Computed values

compound  symmetry  theory  avg. NN distance at the C site (4 neighbors) [Å]
CSi₃  Cm  DFT (PBEsol)  1.808